First-principles data

Crystal, Space group, System, lab value, Method, Result
orthorhombic strontium bismuth oxide Sr6Bi3O, Fmm2, -, -, r2SCAN, mass per unit volume 5.66 g cm⁻³; energy relative to competing phases 8 meV/atom; crystal binding energy relative to isolated atoms 3.52 eV/atom
tetragonal CuHgBeAlTe4, I-4, -, -, r2SCAN, mass per unit volume 6.06 g cm⁻³; energy relative to competing phases 9 meV/atom; crystal binding energy relative to isolated atoms 2.97 eV/atom
triclinic sodium nickel oxide Na2Ni3O7, P-1, -, -, r²SCAN+U, mass per unit volume 4.31 g cm⁻³; energy relative to competing phases 51 meV/atom
triclinic NaTi9Ta4NS25, P1, -, -, r2SCAN, mass per unit volume 3.75 g cm⁻³; energy relative to competing phases 30 meV/atom; crystal binding energy relative to isolated atoms 5.25 eV/atom; N(EF) 0.38 per eV per atom
hexagonal HfPt intermetallic, P63/mmc, -, -, r2SCAN, mass per unit volume 15.36 g cm⁻³; energy relative to competing phases 243 meV/atom; crystal binding energy relative to isolated atoms 7.00 eV/atom; N(EF) 0.65 per eV per atom
Ca6MgO7, R-3m, -, -, r2SCAN, mass per unit volume 3.41 g cm⁻³; crystal binding energy relative to isolated atoms 5.57 eV/atom
hexagonal DyNiTl intermetallic, P-62m, -, -, r2SCAN, mass per unit volume 11.68 g cm⁻³; energy relative to competing phases 36 meV/atom; N(EF) 0.91 per eV per atom
pyrochlore sodium antimonate, -, -, "NaSbO3 (brizziite, R-3): density 4.82 g/cm³ (specific gravity)", r2SCAN, mass per unit volume 4.74 g cm⁻³; crystal binding energy relative to isolated atoms 4.18 eV/atom
NaNbSe2, P63/mmc, -, -, r²SCAN+rVV10, mass per unit volume 5.64 g cm⁻³; energy relative to competing phases -41 meV/atom; crystal binding energy relative to isolated atoms 4.53 eV/atom
cubic ordered Sr0.75Ca0.25O, Pm-3m, -, -, r2SCAN, mass per unit volume 4.64 g cm⁻³; energy relative to competing phases 37 meV/atom; crystal binding energy relative to isolated atoms 5.35 eV/atom
monoclinic Cu5GaRuV6O23, P21, -, -, r²SCAN+U+rVV10, mass per unit volume 4.82 g cm⁻³; energy relative to competing phases 143 meV/atom
rhombohedral Ba2Mg2As2Se, R-3m, -, -, r2SCAN, mass per unit volume 4.41 g cm⁻³; energy relative to competing phases 7 meV/atom; crystal binding energy relative to isolated atoms 3.75 eV/atom
hexagonal ThMgCu intermetallic, P-62m, -, -, r2SCAN, mass per unit volume 8.01 g cm⁻³; energy relative to competing phases -4 meV/atom; crystal binding energy relative to isolated atoms 3.95 eV/atom; N(EF) 0.86 per eV per atom
strontium chlorapatite (Sr5(PO4)3Cl), -, -, -, r2SCAN, mass per unit volume 4.13 g cm⁻³; energy relative to competing phases -16 meV/atom; crystal binding energy relative to isolated atoms 5.75 eV/atom
K13Sc24S40, R-3m, -, -, r²SCAN+rVV10, mass per unit volume 2.77 g cm⁻³; energy relative to competing phases 32 meV/atom; crystal binding energy relative to isolated atoms 5.15 eV/atom; N(EF) 0.22 per eV per atom
cubic CoIrGa2 intermetallic, Fm-3m, NM calculation, -, r²SCAN+rVV10, mass per unit volume 12.75 g cm⁻³; crystal binding energy relative to isolated atoms 4.97 eV/atom; N(EF) 0.532 per eV per atom